First-principles data

compound	symmetry	system	method	remark	result
surface-bound SiCl$_2$F on silicon-terminated Mo$_3$Si(110)	-	-	r²SCAN+rVV10//rev-vdW-DF2	the same calculation in rev-vdW-DF2 missed its lab check	formation energy (against HF(g), SiH4(g), HCl(g) and H2(g)) -4.18 eV
co-substituted antipolar Pbca-ZrO$_2$ with Al at a cation fraction of 12.5% and F at an anion fraction of 6.25%	-	unstressed, disorder represented by a single Zr$_{28}$Al$_4$O$_{60}$F$_4$ quasirandom cell	r²SCAN+rVV10	-	effective coordination number of Al 4.9; mean bond length of Al 1.895 Å; effective coordination number of Zr 6.7; mean bond length of Zr 2.140 Å; effective coordination number of O 3.3; mean bond length of O 2.103 Å
Cr adatom on free-standing single-layer hexagonal BN with a four-atom vacancy (one N plus its three nearest neighbours) and 6 O-substituted rim atoms	-	-	r²SCAN+rVV10	this method missed its lab check	binding energy (at its deepest site, against the free atom, positive if bound) 0.44 eV; energy relative to the free atom (at the transition state for passing through) 0.23 eV; energy relative to bulk Cr (at its deepest site) 3.31 eV; energy relative to bulk Cr (at the transition state for passing through) 3.98 eV; energy relative to an adatom on the pristine sheet (at its deepest site) -0.18 eV; energy relative to an adatom on the pristine sheet (at the transition state for passing through) 0.49 eV
fluorinated wurtzite ZnO(0001), with 5.6 bridging F per nm², after adsorbing 7.4 HF per nm²	-	1.08 nm² cell	r²SCAN+rVV10	a rebuilt layer, which a real surface needn't reach; from a provisional projection; the polar slab has an unscreened field	mean H-O ICOHP (added H bonded to 1 O) -8.91 eV; mean H-O bond order ICOBI (added H bonded to 1 O) 0.70
H/Si(110) (H-capped everywhere but the reacting site)	-	band of the Si-C stretch of CH3 bonded to Si (mixed with the wag of SiH2 bonded to C and Si; one mode per cell) at the reacting site before the step SiH2CH3* → SiH* + CH4(g) (at two bonded surface atoms (Si-SiH2CH3 and Si-H)), 1.3 nm² supercell	r²SCAN+rVV10	-	harmonic wavenumber 701 cm-1; harmonic wavenumber with D in place of H 630 cm-1
monoclinic HfO$_2$	-	Hg on the Hf site, net spin moment: 1 μB for charge -3, 0 μB for charge -4, metastable defect configuration for charge -3	DD-r²SCAN	one charge is never the lowest (negative U); it has rearranged away from the named sites; such barriers missed their lab check, and real ones can be far lower	classical capture barrier from the configuration-coordinate curves (electron capture at charge -3) 0.06 eV; Marcus capture barrier (electron capture at charge -3) 0.08 eV
Si2 W1	I4/mmm	off-center N_W	r²SCAN + defect scattering theory	not checked against measurements; only the initial slope, as a whole at.% may add far less	residual resistivity in the dilute limit (averaged over directions) 97.9 μΩ cm per at.%; residual resistivity in the dilute limit (along a) 115 μΩ cm per at.%; residual resistivity in the dilute limit (along c) 64.6 μΩ cm per at.%
wurtzite Al$_{0.75}$Sc$_{0.25}$N alloyed with Gd at 2.08% of the cation sites	-	unstressed, disorder represented by a single Al$_{35}$Sc$_{12}$GdN$_{48}$ quasirandom cell	LDA	the same calculation in HSE06 missed its lab check; 4f levels left out	calculated band gap (counting any defect levels) 3.39 eV
Ta in place of one Mo atom 1.4 Å below the Mo(100) surface	-	-	rev-vdW-DF2	-	height of Ta above the clean surface's top atoms -1.41 Å; displacement of Ta from the lattice site 0.02 Å; distance from Ta to the nearest Mo 2.57 Å; Bader charge of Ta 0.54 e; largest displacement of a host atom 0.10 Å
K2Hg7	P-3m1	r2SCAN structure	r²SCAN with spin–orbit coupling + Boltzmann transport with a constant relaxation time	the same calculation in r2SCAN missed its lab check on Hall coefficients for a constant mean free path	ordinary weak-field Hall coefficient at 295 K (negative if electron-like) (field along a) -1.05 ×10⁻¹⁰ m³/C; ordinary weak-field Hall coefficient at 295 K (negative if electron-like) (field along c) 4.01 ×10⁻¹⁰ m³/C; ordinary weak-field Hall coefficient at 295 K (negative if electron-like) (averaged over directions) 0.637 ×10⁻¹⁰ m³/C
clean Ru(0001)	-	reaction Hf(NEtMe)4 → C12H31HfN4* + H* (by C-H scission; Hf(NEtMe)4 = tetrakis(ethylmethylamido)hafnium) at a full inhibitor layer of acetic acid (bound by AcOH → C2H3O2* + ½ H2; 7.6 per nm²), less one molecule per cell,, 1.57 nm² surface unit cell	r²SCAN+rVV10	-	reacting C-H distance at the transition state 1.68 Å; reacting H-Ru distance at the transition state 1.71 Å; reacting C-Ru distance at the transition state 2.28 Å
gas-phase reaction TiBr4 + H2 → TiHBr3 + HBr	-	-	ωB97M-V//PBE0-D3(BJ)	not checked against measurements	reaction enthalpy at 298 K 151.7 kJ/mol; Gibbs energy of reaction at 298 K and 1 bar 138 kJ/mol; Gibbs energy of reaction at 500 K and 1 bar 128 kJ/mol; Gibbs energy of reaction at 700 K and 1 bar 118 kJ/mol
clean (100) surface of TiN	-	MoCl5 adsorbed on a full inhibitor layer of acetic acid (bound by AcOH → C2H3O2* + ½ H2; 5.6 per nm²), 1.78 nm² surface unit cell	r²SCAN+rVV10	the adsorbed precursor is ionized, so this holds only at about one per cell	shortest distance from the molecule's Cl to an inhibitor's H 2.58 Å; height of the precursor's Mo above the undisturbed layer's top heavy atom 2.4 Å; net Bader charge of the adsorbed molecule -0.87 e
4H-SiC	P63mc	interstitial Ta, net spin 0 μB at charge +3 and 1 μB at charge +2	r2SCAN	such values missed their lab check	relaxation energy (charge +3, from the geometry of charge +2) 0.39 eV; Huang Rhys factor (charge +3, from the geometry of charge +2) 12; effective phonon energy (charge +3, along the +3/+2 configuration coordinate) 28 meV; relaxation energy (charge +2, from the geometry of charge +3) 0.42 eV; Huang Rhys factor (charge +2, from the geometry of charge +3) 12; effective phonon energy (charge +2, along the +3/+2 configuration coordinate) 29 meV
the aqueous conversion of [Bi(C3H4N2)(H2O)7]³⁺ (dodecahedral, singlet, ligand bound by 1 ring N, protonated at ring N) to [Bi(C3H4N2)(H2O)6]³⁺ (pentagonal bipyramidal, singlet, ligand bound by 1 ring N, protonated at ring N)	-	balanced by liquid water; ligand, in any protonation state: pyrazole	PBE0-D3(BJ)/SMD//B3LYP-D4 with no outer waters	not checked against measurements	standard Gibbs energy change at 25 °C 10.1 kJ/mol
the gas-phase dissociation MnCl3 → MnCl2 + Cl	-	-	ωB97M-V//ωB97X-D3(BJ)	not checked against measurements	bond dissociation energy at 0 K 1.60 eV
gas-phase abstraction TS connecting the reactants RhCl3 + SiCl3 to the products RhCl2 + SiCl4	-	doublet pathway	ωB97X-D3(BJ)	-	net spin population on the first reactant's atoms 0.20
gaseous RuHCl2	-	-	PBE0-D3(BJ)	-	dipole moment 0.40 D; HOMO energy -8.11 eV; calculated HOMO-LUMO gap 4.14 eV; zero-point energy 22.1 kJ/mol; standard entropy at 298 K 319 J/(mol K); harmonic wavenumber of the strongest infrared band 426 cm-1
CNH$_2$(ads) → CNH(ads) + H(ads) on Al-terminated Al$_3$Ti(110)	-	-	harmonic transition-state theory on rev-vdW-DF2	this method missed its lab check on barriers	log10 of the forward rate constant in s⁻¹ (200 °C) 2.6; log10 of the forward rate constant in s⁻¹ (300 °C) 4.5; log10 of the forward rate constant in s⁻¹ (400 °C) 5.9; log10 of the backward rate constant in s⁻¹ (300 °C, per site at unit coverages) 4.5
SiN(CH$_3$)$_2$(ads) → N(CH$_3$)$_2$(ads) + Si(ads) on Si-terminated NiSi$_2$(111)	-	-	rev-vdW-DF2	this method missed its lab check	activation barrier from the adsorbed reactant 0.62 eV
the aqueous conversion of [Cu(C2H2N3)(H2O)5]⁺ (octahedral, doublet, ligand bound by 1 ring N) to [Cu(C2H2N3)(H2O)4]⁺ (square pyramidal, doublet, ligand bound by 1 ring N)	-	balanced by liquid water; ligand, in any protonation state: 1,2,4-triazole	PBE0-D3(BJ)/SMD//B3LYP-D4 with no outer waters	not checked against measurements	standard Gibbs energy change at 25 °C -1.5 kJ/mol
heavily selenium-doped InAs (F-43m, 1.1×10²¹ dopant atoms/cm³ on 6.25% of the arsenic sites)	-	neutral dopants in a periodic supercell, lattice constants fixed at the undoped r2SCAN+rVV10 values, without SOC	HSE06 on r²SCAN geometries	not checked against measurements; the sampled k-points may miss some valleys	Fermi level above the conduction band edge 1.508 eV
P42/nmc-phase Hf$_{0.5}$Zr$_{0.5}$O$_2$ with 3.12% Ca cation substitution, charge-compensated by vacancies on 1.56% of O sites, plus uncompensated vacancies on another 3.12% of O sites	-	unstressed, disorder represented by a single Zr$_{16}$Hf$_{15}$CaO$_{61}$ quasirandom cell	r2SCAN	not checked against measurements; the tetragonal cell is distorted, and is tetragonal only on average; the atoms moved further after the cell was relaxed, which leaves some stress	mean optical permittivity 5.22
amorphous In-Ga oxide (In:Ga = 1:5)	-	Ga atom (neighbours O at 1.88, 1.92, 1.93, 1.96 and 2.04 Å; nearest metal Ga at 2.87 Å; 5.18 Å from the defect) at interstitial H (charge 0; as a hydroxyl; nearest metals Ga at 2.1 Å, Ga at 2.4 Å, In at 2.7 Å, Ga at 2.7 Å and Ga at 3.3 Å)	HSE06 on r²SCAN geometries	not checked against measurements; a learned potential made the glass; this method's Ga and In couplings were 30 to 70% too small in two measured radicals; the isotropic part lacks core polarization; this form is never the stable one in HSE06	isotropic ⁶⁹Ga hyperfine coupling 79.5 MHz; principal ⁶⁹Ga hyperfine value (smallest in size) 76.4 MHz; principal ⁶⁹Ga hyperfine value (middle in size) 76.7 MHz; principal ⁶⁹Ga hyperfine value (largest in size) 85.3 MHz
reaction RuCp2(g) + 1/2 [Al(N(CH3)2)3]2(g) → RuAl(s) + 2 CpH(g) + 3 CH3NCH2(g) + 1/2 H2(g)	-	-	optB88-vdW//rev-vdW-DF2	this method missed its lab check, putting depositions too far uphill	electronic reaction energy 4.21 eV; reaction free energy with each gas at 1 bar (200 °C) 0.48 eV; reaction free energy with each gas at 1 bar (300 °C) -0.20 eV; reaction free energy with each gas at 1 bar (400 °C) -0.88 eV
wurtzite AlN with B on 8.33% of the cation sites, with the dopants filling adjacent basal planes in turn	-	stress-free, Al44B4N48 cell, uniform polarization reversal through the layered hexagonal structure	r²SCAN+rVV10	this method missed its lab check; real films switch at far lower fields	intrinsic coercive field from the path's steepest slope (forward) 34.6 MV/cm; intrinsic coercive field from the path's steepest slope (backward) 34.6 MV/cm
a-InGaO (In:Ga = 1:1)	-	In atom (with a share of the trapped electrons; neighbours O at 2.09, 2.13, 2.19 and 2.26 Å; nearest metal Ga at 3.01 Å; 1.82 Å from the defect) at an O vacancy (charge 0; the missing O was bonded to 3 In and 1 Ga; nearest metals Ga at 1.8 Å, In at 1.8 Å, In at 2.2 Å, In at 2.5 Å and Ga at 3.3 Å)	r2SCAN	such values missed their lab check, which had only other elements; a learned potential made the glass	quadrupole coupling C_Q of ¹¹⁵In 164 MHz; field-gradient asymmetry η 0.36
perovskite-phase SrHfO$_3$ with 2 scandium substituted for hafnium and 1 oxygen vacancy for every 8 formula units	-	most stable of the arrangements considered, mechanically free, symmetry Pm	r²SCAN+rVV10	not checked against measurements	share of O in the valence band edge 0.94; share of Sc in the conduction band edge 0.34; share of Sr in the conduction band edge 0.31; share of O in the conduction band edge 0.30; share of Hf in the conduction band edge 0.05
C1 N1 Ti2	I4$_1$/amd	Ru on the C site, ordered alloy	r2SCAN	not checked against measurements	solution energy (against bulk Ru and diamond) 6.67 eV
extra Sr atom in FSG dielectric (SiOF) (7% F)	-	average of the lowest-energy sites of the cells	r2SCAN	not checked against measurements; the glass is a bond-switching model	transition level above valence band (+2/0) 4.18 eV
gas-phase dissociative ionization e⁻ + SiH(vinyl) → SiH⁺ + C2H3 + 2 e⁻	-	-	r²SCAN-D4//ωB97X-D3(BJ)	not checked against measurements	thermochemical threshold energy at 0 K 11.58 eV
gas-phase silylation Ti(N(CH3)2)2Cl2 + SiH4 → Ti(N(CH3)2)2(SiH3)Cl + HCl	-	-	ωB97M-V//ωB97X-D3(BJ)	-	Eckart tunneling factor at the highest transition state (100 °C) 1; Eckart tunneling factor at the highest transition state (200 °C) 1; Eckart tunneling factor at the highest transition state (300 °C) 1; Eckart tunneling factor at the highest transition state (400 °C) 1